{"formula": "rhombohedral SrPtAl2", "sg": "R-3m", "xc": "r2SCAN+SOC", "density of states within about 0.2 eV of the Fermi level [states/eV per atom]": 0.686, "mean Fermi velocity [10⁵ m/s]": 3.999}
{"formula": "orthorhombic Ti2GaAl3", "sg": "Cmmm", "xc": "PBEsol+DMFT", "theoretical band gap [eV]": 0.00}
{"formula": "orthorhombic Nb2WMo3", "sg": "Cmm2", "xc": "r²SCAN", "density of states within about 0.2 eV of the Fermi level [states/eV per atom]": 0.543, "Drude plasma energy (mean over directions) [eV]": 6.726, "resistivity times mean free path, ρλ (mean over directions) [10⁻¹⁶ Ω m²]": 8.541}
{"formula": "trigonal Sc3Zn2Ge", "sg": "P-3m1", "xc": "r²SCAN", "energy of formation [eV per atom]": -0.57}
{"formula": "tetragonal MgNi2Al", "sg": "P4/mmm", "case": "+1.5% uniaxial strain along [110]", "xc": "LDA", "volume [Å³ per atom]": 12.3}
{"formula": "orthorhombic MoAl2", "sg": "Pmmn", "xc": "r²SCAN", "electron-phonon coupling constant λ": 0.326, "electrons' mean free path at 300 K [nm]": 12.11}
{"formula": "tetragonal MnCo2AuN", "sg": "P4/mmm", "xc": "optPBE-vdW", "net moment [μB per atom]": 1.21}
{"formula": "tetragonal Ta2NbRu", "sg": "P4/mmm", "xc": "r²SCAN", "lattice constant a [Å]": 4.555, "lattice constant c [Å]": 3.209, "density [g/cm³]": 13.86, "mean distance to the nearest neighbour [Å]": 2.786, "shortest distance from Ru to its first shell of neighbours [Å]": 2.786, "longest distance from Ru to its first shell of neighbours [Å]": 2.786}
{"formula": "hexagonal Ti2HfC", "sg": "P63/mmc", "case": "on the lattice of Ti2AlC", "xc": "r²SCAN", "resistivity from phonons at 300 K (in the basal plane) [μΩ cm]": 28.68, "resistivity from phonons at 300 K (along c) [μΩ cm]": 49.69, "electron-phonon coupling constant λ": 0.965, "electrons' mean free path at 300 K [nm]": 5.127}
{"formula": "orthorhombic B4P2AsSb", "sg": "Pmm2", "xc": "GGA-PBEsol", "remark": "doubtful", "mean electronic relative permittivity": 10.40, "mean lattice thermal conductivity at 300 K [W/(m K)]": 178.9, "mean lattice thermal conductivity at 300 K with a single isotope of each element [W/(m K)]": 213.6, "long-wavelength refractive index (mean over directions)": 3.226}
{"formula": "In2PAs", "sg": "R3m", "case": "+3% biaxial strain in the (0001) plane", "xc": "HSE06", "theoretical smallest direct gap [eV]": 0.447}
{"formula": "Mg6HgS6Se", "sg": "R3m", "xc": "GGA-PBEsol", "remark": "doubtful", "mean electronic relative permittivity": 4.909, "long-wavelength refractive index (mean over directions)": 2.216}
{"formula": "tetragonal Al6P5As", "sg": "P-4m2", "xc": "SCAN+rVV10", "mean electron mass [electron masses]": 0.31}
{"formula": "tetragonal Ba2ZrTiN4", "sg": "P4mm", "case": "+1.2% biaxial strain in the (001) plane", "xc": "MACE-MPA-0 (machine-learned potential)", "volume [Å³ per atom]": 17.8}
{"formula": "tetragonal VMo2B2", "sg": "P4/mbm", "xc": "SCAN", "volume [Å³ per atom]": 10.8}
{"formula": "Hf2N", "sg": "I41/amd", "case": "on the lattice of Ti2N", "xc": "r²SCAN", "lowest optical phonon at the zone centre (negative if imaginary) [cm⁻¹]": 151.4}
{"formula": "MgCdZn3O5", "sg": "Imm2", "xc": "HISS", "theoretical band gap [eV]": 3.11}
{"formula": "orthorhombic Co4AlIn2Ge", "sg": "Pmmm", "case": "+1.5% biaxial strain in the (001) plane", "xc": "GAM", "volume [Å³ per atom]": 14.0}
{"formula": "monoclinic La2Ag2O5", "sg": "C2/m", "case": "-1.5% biaxial strain in the (100) plane", "xc": "HSE06", "density of states within about 0.2 eV of the Fermi level [states/eV per atom]": 0.195, "mean in-plane stress, positive in tension [GPa]": -3.307}
{"formula": "hexagonal YNi2Ga", "sg": "P63/mmc", "xc": "r²SCAN", "resistivity from phonons at 300 K (in the basal plane) [μΩ cm]": 12.67, "resistivity from phonons at 300 K (along c) [μΩ cm]": 24.24, "electron-phonon coupling constant λ": 0.327, "electrons' mean free path at 300 K [nm]": 7.378}
{"formula": "trigonal Cd2SnSSe2", "sg": "P3m1", "xc": "GGA-PBEsol", "mean electron mass [electron masses]": 0.64}
{"formula": "tetragonal Au2ZnSnS4", "sg": "I-42m", "xc": "HSE06", "theoretical smallest direct gap [eV]": 0.382, "hole mass (harmonic mean over directions) [m_e]": 0.169}
{"formula": "trigonal Sc2S", "sg": "P-3m1", "case": "+1.2% uniaxial strain along [1-100]", "xc": "WC", "remark": "without LO-TO splitting", "top optical phonon [cm⁻¹]": 345}
{"formula": "hexagonal ZnWN2", "sg": "P63/mmc", "xc": "HSE06", "theoretical smallest direct gap [eV]": 2.374}